Calculated properties

r²SCAN+rVV10 gives pyridine adsorbed on α-cristobalite SiO2(101) with 4.9 Si-CH3 per nm² (intact molecule, surface coverage 0.61 nm^-2) (remark: not checked against measurements) an E$_{ads}$ (negative for stable adsorption) of -0.34 eV.